r2SCAN meta-GGA gives Cs1 Ho1 O8 Se2 (P$\bar{3}$, no. 147) a ⟨V$_{Bader}$⟩(Cs) of 37.5 Å³, a ⟨V$_{Bader}$⟩(Ho) of 13.3 Å³, a ⟨V$_{Bader}$⟩(Se) of 8.5 Å³ and a ⟨V$_{Bader}$⟩(O) of 18.4 Å³. r²SCAN+rVV10 gives Br6 Fr2 La1 Na1 (Fm$\bar{3}$m, no. 225) a ⟨V$_{Bader}$⟩(Fr) of 46.7 Å³, a ⟨V$_{Bader}$⟩(Na) of 8.9 Å³, a ⟨V$_{Bader}$⟩(La) of 21.0 Å³ and a ⟨V$_{Bader}$⟩(Br) of 42.6 Å³. r2SCAN meta-GGA gives Ag1 In3 Ir1 Pt1 Y3 (P$\bar{6}$, no. 174) a ⟨V$_{Bader}$⟩(Y) of 15.5 Å³, a ⟨V$_{Bader}$⟩(Ir) of 28.9 Å³, a ⟨V$_{Bader}$⟩(Pt) of 29.3 Å³, a ⟨V$_{Bader}$⟩(Ag) of 22.7 Å³ and a ⟨V$_{Bader}$⟩(In) of 23.3 Å³. r2SCAN meta-GGA predicts that Li3 N3 Sr1 Tc1 (R$\bar{3}$, no. 148) has a ⟨V$_{Bader}$⟩(Li) of 3.1 Å³, a ⟨V$_{Bader}$⟩(Sr) of 17.0 Å³, a ⟨V$_{Bader}$⟩(Tc) of 15.1 Å³ and a ⟨V$_{Bader}$⟩(N) of 18.3 Å³.